DFT results

With DD-PBE0 on HSE06 geometries, we obtain for Ti on La's site in hexagonal La2O3 [P-3m1] (charge +2, spin 1/2, about Cs symmetry, nucleus: La with 7 O at 2.34 to 2.80 Å, 2.8 Å from the atom with the most spin, mean of 2 alike) (remark: the isotropic part lacks core polarization) a ¹³⁹La Fermi contact hyperfine coupling of -10.8 MHz and an anisotropic ¹³⁹La hyperfine coupling constant b (A∥ = a + 2b) of -0.99 MHz.